Simulation summary

monoclinic ordered CdS0.25Se0.75(010) in C2/m, no. 12 (3.9-Å-thick slab) was studied in r2SCAN meta-GGA, where its electron affinity equals 4.2 eV.
Within r2SCAN meta-GGA, a neutral missing Zr atom in tetragonal AlNb2Zr in P4/mmm, no. 123 (32-atom supercell, elemental reference states) is found to have a formation energy of 3.1 eV.
Within MS0, trigonal Ga4Co2Hf3 in P3, no. 143 is found to have a density of states within about 0.4 eV of the Fermi level of 0.480 states/eV per atom.
Within GGA-PBEsol, rhombohedral AuCa2O2Cl in R-3m, no. 166 is found to have a volume of 18 Å³ per atom.
A (010) film of FePd5 (about 11 Å thick, with Ni for the outermost Pd) was studied in GGA-PBEsol (remark: doubtful), where its density of states within about 0.2 eV of the Fermi level equals 0.941 states/eV per atom.
Within HSEsol, tetragonal Tl2PdBr2Cl4(100) in I4/mmm, no. 139 (13.9-Å-thick slab) is found to have a theoretical smallest direct gap of 1.732 eV.
The (110) surface of ScZr4Cu in P4/mmm (4.5 Å film) was studied in HSE06 hybrid DFT (remark: doubtful: it includes the strain energy of another functional's geometry), where its surface energy equals 1.4 J/m².
A (10-10)-oriented film of Zr2HfC3 (roughly 11 Å in thickness, corresponding to a {211} face of the cubic parent) was studied in HSE06 hybrid DFT, where its theoretical band gap equals 0.0 eV.
A vanadium substitutional on Mn in ilmenite MnCoO3 (site fraction 1/8) was studied in r²SCANh, where its theoretical gap between filled and empty levels equals 1.552 eV, its net spin moment of the cell equals 2 μB and its largest spin moment on one atom equals 2.682 μB.
NbRu5Si4 in P4/mmm was studied in HSE06 hybrid DFT (remark: doubtful), where its density of states within about 0.2 eV of the Fermi level equals 0.268 states/eV per atom.
Within SCAN, triclinic Be2GeSiAs2P2 in P1, no. 1 is found to have an energy of mixing from Be2GeSiP4 and Be2GeSiAs4 in the I-4 structure of 3.499 meV/atom.
Within HSE06 hybrid DFT, tetragonal Rh4Ir(110) in I4/m, no. 87 (8.5-Å-thick slab) (remark: doubtful: it includes the strain energy of another functional's geometry) is found to have a surface energy of 2.8 J/m².